Simulation summary

aqueous In-Sb scission with H3PO4 as the etching species (InCl2(H2O)-SbH2 cluster for InSb), with 3 extra explicit water molecules and 1 M etchant, route where the new group first attaches to the metal
functional: ωB97M-V/SMD//B3LYP-D4
remark: this method missed its lab check; the metal has fewer neighbors than in many solids, so may react far more easily than its film; the metal may hold too few waters; ωB97M-V's barriers on metals are below measured ones
gas-phase electronic part of the Gibbs energy barrier at 25 °C: 134.4 kJ/mol
continuum solvation part of the Gibbs energy barrier at 25 °C: -32.7 kJ/mol
zero-point part of the Gibbs energy barrier at 25 °C: -5.9 kJ/mol
thermal enthalpy part of the Gibbs energy barrier at 25 °C: -2.9 kJ/mol
entropic (-TΔS) part of the Gibbs energy barrier at 25 °C: 7.1 kJ/mol

bare (110) face of tungsten, butanal adsorbed, cell footprint 1.13 nm²
functional: transition-state theory on optB88-vdW//r2SCAN+rVV10
remark: not checked against measurements
Arrhenius activation energy of molecular desorption (250 °C): 2.25 eV
log10 of the rate constant of molecular desorption in s⁻¹ (150 °C): -8.0
log10 of the rate constant of molecular desorption in s⁻¹ (250 °C): -2.9
log10 of the rate constant of molecular desorption in s⁻¹ (350 °C): 0.6
log10 of the rate constant of molecular desorption in s⁻¹ (450 °C): 3.1

defect complex of N_O and H near the interface of amorphous Al2O3 on amorphous InGaZn4O7, 6.4 Å into the a-InGaZn4O7 from interface 1
functional: HSE06 hybrid DFT
remark: one site in one model; a metastable level; includes a wider rearrangement of the stack; its depth differs with its charge; this method missed its lab check
transition level above valence band of amorphous InGaZn4O7 (+3/+2): 1.38 eV

isolated neutral K–Ca atom pair, lowest-energy state found, μ > 0 for Ca(δ+) polarity
functional: scalar-relativistic r2SCAN
dipole moment (0.2 Å apart): -0.27 D
dipole moment (0.25 Å apart): -0.30 D
dipole moment (0.3 Å apart): -0.37 D
dipole moment (0.35 Å apart): -0.67 D
dipole moment (0.4 Å apart): -0.87 D
dipole moment (0.45 Å apart): 0.92 D